Relaxed structures from a DFT study of F on O's site next to Ta on Hf's site in HfZrO4 (Pc); polar orthorhombic phase, Hf and Zr in alternate (001) planes, on the O site with 2 Hf and 2 Zr at a mean 2.19 Å

They can include metastable forms, forms that only their symmetry keeps from distorting, and reference structures, such as a clean host or a free molecule. Many lattices were held, and may come from another functional. Learned potentials proposed many of the starting structures, and made any amorphous part.

A supercell with the defect (1 F, 23 Hf, 95 O, 1 Ta and 24 Zr atoms, charge -1, net moment 1 μB), relaxed in HSE06:
144
Lattice="-5.2731 -10.1022 5.0861 -5.25 5.0511 -10.1482 5.2808 -5.0511 -10.1641" pbc="T T T"
Zr -0.244 -1.21 -17.807
O -1.505 0.028 -16.621
O -1.398 -4.874 -16.483
O -0.697 -2.236 -15.991
Hf -2.432 -6.229 -15.227
Hf 0.209 -3.879 -15.219
Hf -2.424 -1.17 -15.245
O -3.794 -5.212 -13.953
O -1.162 -4.89 -13.952
O -3.813 -0.188 -13.971
O -1.19 0.193 -13.997
O -4.536 -7.895 -13.47
O -1.935 -7.238 -13.417
O -4.543 -2.868 -13.417
O 0.738 -2.839 -13.447
O -1.89 -2.189 -13.446
Zr -2.797 -8.875 -12.679
Zr -0.17 -6.25 -12.653
Zr -5.413 -6.229 -12.699
Zr -2.755 -3.859 -12.655
Zr 2.476 -3.87 -12.682
Zr -0.131 -1.136 -12.732
Zr -2.765 1.156 -12.716
F -3.944 -10.513 -11.477
O 3.859 -4.888 -11.456
O -1.455 -9.932 -11.386
O -4.06 -5.247 -11.376
O 1.203 -5.246 -11.411
O -1.44 -4.902 -11.387
O -4.023 -0.167 -11.413
O -1.391 0.172 -11.431
O -6.024 -7.275 -10.984
O -3.491 -7.983 -10.868
O -0.806 -7.294 -10.853
O 1.939 -2.917 -10.851
O -3.352 -2.84 -10.879
O -0.718 -2.215 -10.905
O -3.325 2.215 -10.9
O -5.958 -2.176 -10.835
Hf 2.802 -6.214 -10.187
Hf -2.427 -1.165 -10.158
Hf -2.422 -11.307 -10.082
Hf 0.166 -8.938 -10.149
Hf -2.558 -6.291 -10.07
Hf -5.077 -3.869 -10.12
Hf 0.159 -3.88 -10.141
Hf -5.065 1.185 -10.146
Ta -5.104 -8.363 -9.598
O 4.061 -4.874 -8.959
O -3.84 -10.181 -8.947
O -1.166 -9.952 -8.875
O 1.443 -5.248 -8.888
O -6.474 -4.868 -8.901
O -1.184 -4.899 -8.874
O -3.815 -0.172 -8.892
O -6.449 0.181 -8.88
O -1.181 0.208 -8.927
O -3.778 -5.109 -8.832
O -7.023 -7.371 -8.506
O 0.679 -7.933 -8.351
O 3.336 -7.264 -8.421
O 0.685 -2.872 -8.361
O -1.914 -2.157 -8.368
O -4.559 2.178 -8.354
O -1.921 -12.276 -8.31
O -2.013 -7.212 -8.251
O -4.557 -2.843 -8.319
O -7.192 -2.173 -8.334
Zr -0.118 -11.301 -7.597
Zr 2.478 -8.932 -7.615
Zr -5.324 -6.255 -7.605
Zr -0.151 -6.23 -7.594
Zr -8.024 -3.881 -7.61
Zr 2.481 -3.87 -7.613
Zr -2.745 -3.827 -7.566
Zr -5.414 -1.178 -7.598
Zr -0.138 -1.156 -7.645
Zr -2.779 1.189 -7.608
Zr -2.771 -8.96 -7.535
O -4.752 -8.263 -7.541
O -1.395 0.187 -6.354
O -3.966 -10.415 -6.319
O 1.244 -10.291 -6.327
O -1.358 -9.942 -6.325
O -3.979 -5.253 -6.294
O -9.302 -5.231 -6.318
O 1.182 -5.215 -6.333
O -6.664 -4.862 -6.336
O -1.392 -4.855 -6.314
O -4.036 -0.182 -6.327
O -0.714 -12.316 -5.807
O 1.913 -7.897 -5.832
O -0.694 -7.234 -5.768
O -8.607 -2.849 -5.803
O -3.357 -2.845 -5.766
O 1.903 -2.844 -5.82
O -5.981 -2.198 -5.772
O -0.731 -2.191 -5.817
O -3.32 2.161 -5.749
O -3.22 -7.999 -5.575
O -5.984 -7.159 -5.627
Hf -5.054 -8.892 -5.159
Hf 0.194 -13.978 -5.084
Hf -2.451 -11.303 -5.072
Hf 0.195 -8.919 -5.065
Hf -5.083 -3.892 -5.064
Hf 0.18 -3.858 -5.082
Hf -2.44 -1.161 -5.069
Hf -7.713 -6.213 -5.036
Hf -2.428 -6.222 -5.036
O -3.842 -10.291 -3.815
O -1.2 -9.915 -3.82
O -9.119 -5.202 -3.765
O -3.834 -5.228 -3.787
O -1.187 -4.863 -3.799
O -6.475 -4.844 -3.787
O -3.823 -0.183 -3.793
O -1.186 0.176 -3.828
O -1.935 -12.282 -3.283
O -4.581 -2.871 -3.253
O 0.744 -2.858 -3.283
O -1.92 -2.186 -3.277
O -4.593 -7.933 -3.227
O -7.238 -7.195 -3.2
O -1.924 -7.194 -3.201
Zr -2.809 -8.908 -2.565
Zr -5.443 -6.244 -2.522
Zr -0.148 -6.238 -2.52
Zr -2.801 -3.863 -2.521
Zr -0.15 -1.185 -2.539
O -4.037 -10.283 -1.261
O -1.418 -9.9 -1.277
O -4.068 -5.233 -1.242
O -1.421 -4.859 -1.248
O -3.346 -7.912 -0.706
O -5.978 -7.243 -0.675
O -3.398 -2.841 -0.73
O -0.73 -2.2 -0.733
Hf -2.437 -11.257 -0.032
Hf -5.073 -8.929 0.005
Hf -2.451 -6.232 0.007
O -3.819 -10.313 1.273
O -3.827 -5.237 1.277
O -4.567 -7.944 1.809
